Computed values

When an O atom (of a hydroxyl; neighbours In at 2.12 Å (which has 6 O), In at 2.13 Å (6 O); H at 0.963 Å; 0.96 Å from the defect) at interstitial H (charge +1; as a hydroxyl; nearest metals In at 2.6 Å, In at 2.7 Å, Ga at 3.0 Å, Ga at 3.0 Å and Zn at 3.4 Å) in InGaZnO₄ with an amorphous structure is calculated with r2SCAN with a full core hole (remark: such values missed their lab check; a learned potential made the glass), the shift in the O K-edge absorption threshold with respect to the same atom without the defect is 1.46 eV and the change in oxygen K-edge X-ray absorption centroid energy from that of the same atom without the defect is 0.96 eV.